{"compound": "thortveitite (Sc2Si2O7)", "space_group": "C2/m", "method": "r2SCAN meta-GGA", "computed band-gap energy [eV]": 4.94}
{"compound": "Be5MgSiC4", "space_group": "R3m", "method": "r2SCAN meta-GGA", "volume per atom [Å^3/atom]": 8.3}
{"compound": "rubidium ruthenium selenide RbRuSe2", "space_group": "C2/c", "method": "r2SCAN linear response, Monte Carlo", "Néel temperature from linear-response theory [K]": 244}
{"compound": "AlV2C MAX phase", "space_group": "P6_3/mmc", "method": "DFT (PBE)", "density [g cm⁻³]": 4.87, "energy above the lowest-energy combination of other phases [meV per atom]": -54, "crystal binding energy relative to isolated atoms [eV/atom]": 6.04, "D(EF) [per eV per atom]": 0.61, "experimental value": "density = 4.82 g/cm³ (211 MAX phase, theoretical density from lattice parameters)"}
{"compound": "PH3Cl3I", "space_group": "P1", "method": "r2SCAN+D4", "total magnetic moment per atom [μ_B/atom]": 0.00}
{"compound": "Cr2VO5", "space_group": "P-1", "method": "PBE+U", "volume per atom [Å^3/atom]": 10.3}
{"compound": "MgMnNi2", "space_group": "Fm-3m", "system": "double counting: fixed, kelvin: 600", "method": "PBEsol+DMFT at 600 K with a fixed double counting", "magnetic-ion character at the poorer band edge in DMFT, set to 0 if gapless or if a wide band determines the gap [%]": 0.0}
{"compound": "potassium manganese oxide KMnO4", "space_group": "I-42m", "method": "DFT (PBE)", "density [g cm⁻³]": 2.27, "crystal binding energy relative to isolated atoms [eV/atom]": 4.43, "experimental value": "KMnO4 (Pnma): density = 2.7 g/cm³ (293 to 298 K), cohesive energy = 2203.8 kJ/mol, or 3.8068 eV per atom (enthalpy of atomisation at 298.15 K)"}
{"compound": "lithium rhodium gallium hydride LiRh6GaH", "space_group": "F-43m", "method": "r2SCAN meta-GGA", "total magnetic moment per atom [μ_B/atom]": 0.00}
{"compound": "ZrBH", "space_group": "Cmcm", "method": "DFT (PBE)", "total magnetic moment per atom [μ_B/atom]": 0.00}
{"compound": "YPtSn", "space_group": "F-43m", "method": "DFT (PBE)", "total magnetic moment per atom [μ_B/atom]": 0.00}
{"compound": "manganese fluoride MnF3", "space_group": "P312", "system": "transition: Curie", "method": "r2SCAN+U fit to orders, Monte Carlo", "TC (energy-mapping method) [K]": 259}